Simulation summary

With r2SCAN, we obtain for Y₂Ag₂S₂TeSe (space group P1) an electron effective mass of 0.44 m_e.
Calculations on Sb substituting for Pd in PdTe2 (space group P-3m1) (1 in 9) with HISS (remark: doubtful) yield a density of states within about 0.4 eV of the Fermi level of 0.359 states/eV per atom.